Simulation summary

Compound	System	Method	Remark	Result
interstitial O defect near the a-Al2O3/β-Ga2O3 interface with (-201) orientation	0.7 Å into the β-Ga2O3 from interface 1, bonded to 3 Ga at charge +1, bonded to 3 Ga at charge -2	HSE	one site in one model; a metastable level; the defect moves or rebonds away from this site; its depth differs with its charge; this method missed its lab check	transition level above valence band of β-Ga2O3 (0/-1) 3.88 eV; transition level below conduction band of β-Ga2O3 (0/-1) 0.31 eV; transition level above valence band of amorphous Al2O3 (0/-1) 3.19 eV; transition level below conduction band of amorphous Al2O3 (0/-1) 2.25 eV
an O vacancy with added N near the interface of amorphous SiO2 on β-Ga2O3(-201)	1.0 Å into the β-Ga2O3 from interface 1	HISS	one site in one model; a metastable level in HSE06; the defect moves or rebonds away from this site; includes a wider rearrangement of the stack; the same calculation in HSE06 missed its lab check	transition level above valence band of β-Ga2O3 (+3/+2) 2.85 eV